Q: What does r2SCAN give for Cd5HgS2Se4 (space group P1)?
A: The harmonic mean of the directional hole effective masses is 0.216 m_0 and the ΔE_mix vs. Cc Cd3SSe2 and Cc Hg3SSe2 is 4.173 meV/atom.

Q: What does r2SCAN give for manganese incorporated on the platinum sublattice in PtCoO2 delafossite (1 in 7)?
A: The lattice parameter a is 2.825 Å, the unit-cell edge length c is 17.84 Å, the doped-site bond distance d_avg, averaged over the 2 nearest neighbours is 1.980 Å and the ΔV_atom/V_atom is 0.046 %.